formula & symmetry & case & theory & remark & result & lab value \\
\hline
BaSbF5 & Pbcm & - & r2SCAN+rVV10 & - & ΔE_f -3.3 eV/atom & - \\
PbGd2O2 (001) & I4/mmm, tetragonal & - & r2SCAN & on the Gd side of (001), next to Gd & r2SCAN E_act for surface dissociation of CH4 (gas-phase initial state) 1.312 eV; CH4 dissociation TS energy (r2SCAN) 1.31 eV; E_ads(dissociated CH4, adjacent fragments, r2SCAN) -0.62 eV & - \\
PS & Pbcn, orthorhombic & - & r2SCAN+D4 & - & ΔE_f -0.1 eV/atom & P4S4 (phase not stated): formation enthalpy = -170.5 kJ/mol (298 K) \\
Ca2AlCrO5 & Ima2, orthorhombic & neutral O vacancy defect (VO), oxygen chemical potential at its upper limit & r2SCAN & - & defect formation enthalpy ΔH_f 5.6 eV & - \\
Mn5GeSi2 & Amm2 & - & r2SCAN & - & site magnetic moment (max.) 3.32 Bohr magnetons; μ_0M 1.60 T; absolute value of the spin polarization at E_F 7 %; E(lowest non-FM order) − E(FM) 32 meV per magnetic atom & - \\
SrMg5P4 & P-3m1 & interstitial H & r2SCAN, against HSE06's band edges & - & donor ionization energy ΔE_D from the conduction band edge 0.87 eV; deepest defect level measured from the nearest band edge 0.87 eV; E_A − E_V 1.04 eV; formation energy of H_i⁺ at the VBM 0.52 eV & - \\
ZrMnFe & Cmcm, orthorhombic & - & r2SCAN & - & volumetric mass density 7.31 g cm⁻³; decomposition energy (negative if stable) 63 meV/atom; cohesive energy of the solid 4.65 eV/atom; electronic density of states at the Fermi level N(E_F) 0.95 per eV per atom & - \\
Y4PbS2 (023) & Cmcm, orthorhombic & - & r2SCAN+rVV10 & - & electron work function 3.2 eV & - \\
rhodonite (MnSiO3) & P-1 & - & r2SCAN+U & - & calculated electronic band gap 3.2 eV & - \\
Tb2Pt9Ge3 & C2/c, monoclinic & - & r2SCAN & - & lowest antisite pair formation energy 1.07 eV & - \\
TiGeSb & P4/nmm, tetragonal & - & r2SCAN+rVV10 & - & volumetric mass density 7.20 g cm⁻³; decomposition energy (negative if stable) -23 meV/atom; cohesive energy of the solid 4.41 eV/atom; electronic density of states at the Fermi level N(E_F) 0.40 per eV per atom & - \\
Tm3Al4 & Immm, orthorhombic & - & r2SCAN & 4f moments left out; the magnetic order is undecided & magnetic moment per atom 0.1 Bohr magnetons per atom & - \\
Ni8Zn & I4/mmm, tetragonal & - & r2SCAN+rVV10 & - & magnetic moment per atom 0.5 Bohr magnetons per atom & - \\
Cr4ZnGaC2 & P-6m2, hexagonal & - & r2SCAN+rVV10 & - & average volume per atom 11 Å3/atom & - \\
dithallium triselenide & P61, hexagonal & - & HSE06 & - & calculated electronic band gap 0.6 eV & - \\
ZrTiAl & P63/mmc, hexagonal & - & r2SCAN & - & compression modulus 113 GPa & - \\
Si2BP (010) & I212121, orthorhombic & - & r2SCAN & - & surface formation energy 1.5 J/m^2 & - \\
AgCd2InS4 & Pmn21, orthorhombic & carriers: holes & HSE06 with spin-orbit coupling where it matters, at 300 K & - & HSE06 hole DOS mass 1.53 m₀ & - \\
Ga2Se3 & P-3m1 & (01-11) surface & r2SCAN+rVV10 & perhaps lowered by a distortion & surface formation energy 0.2 J/m^2 & - \\
AgIn2SbTe2 & Cm, monoclinic & - & r2SCAN & - & magnetic moment per atom 0.0 Bohr magnetons per atom & - \\
Zr7Al3C9 & P63/mmc, hexagonal & spin-unpolarized & r2SCAN & - & average volume per atom 13 Å3/atom & - \\
Tl2Cu2SnTe4 & Ibam, orthorhombic & - & r2SCAN & - & volumetric mass density 6.99 g cm⁻³; decomposition energy (negative if stable) 48 meV/atom; cohesive energy of the solid 2.91 eV/atom; electronic density of states at the Fermi level N(E_F) 0.21 per eV per atom & - \\
SrZnB2O5 & C2, monoclinic & - & HSE06 & - & calculated electronic band gap 5.5 eV & - \\
Cs2LiVO4 & Cmc21, orthorhombic & - & r2SCAN & - & STH level depth 1.33 eV; self-trapping energy E_ST of a hole 0.54 eV & - \\